ZrTaF6 (zirconium tantalum fluoride) (No. 225)
functional: PBE+U
density of electronic states g(E) within roughly 0.2 eV on either side of the Fermi level: 0.868 states/eV per atom